First-principles data

DFT-r2SCAN gives decohesion at a (100) layer of silver atoms substituting for molybdenum in molybdenum [Im-3m, #229] (Γ_Ag = 2.52 nm⁻² (1 per 4 primitive 2D cells), cell charge q = 0, cleaved between atomic planes spaced by 1.58 Å) (remark: r2SCAN probably overstates the clean faces' magnetism) a rigid-body separation energy E_sep at a crack opening of 0.25 Å of 0.352 J/m², a rigid-body separation energy E_sep at a crack opening of 0.45 Å of 0.967 J/m², a rigid-body separation energy E_sep at a crack opening of 0.65 Å of 1.692 J/m², a rigid-body separation energy E_sep at a crack opening of 0.9 Å of 2.585 J/m², a rigid-body separation energy E_sep at a crack opening of 1.4 Å of 4.050 J/m² and a rigid-body separation energy E_sep at a crack opening of 2.2 Å of 5.367 J/m².

r2SCAN-D4//ωB97X-D3(BJ) predicts that the bimolecular gas-phase exchange VOCl3 + AlH(CH3)2 → VH(O)Cl2 + Al(CH3)2Cl (remark: not checked against measurements) has a ΔH of reaction at 298 K of -25.5 kJ mol⁻¹.

DD-r2SCAN + one-dimensional multiphonon theory with HSE06 coupling gives C substituting for O in hexagonal lanthana (M_tot = 0 μ_B at q = +4, M_tot = 1 μ_B at q = +3, metastable state at q = +4) (remark: one charge is never the lowest (negative U); from an extrapolated curve; other routes probably dominate; such values missed their lab check badly, and real capture can be far faster) a direct MPE electron capture cross section at 300 K (initial charge +4) of 3.7e-21 cm².

DFT-r2SCAN predicts that a Zn atom (bonded to 4 O at 1.91 to 2.02 Å) in amorphous GaZnO_x (Ga/Zn = 2/1) (defect-free, melt-quenched sample 6) (remark: such values missed their lab check; a learned potential made the glass) has a ⁶⁷Zn NMR quadrupolar coupling parameter C_Q of -14.9 MHz and an EFG asymmetry parameter η of 0.40.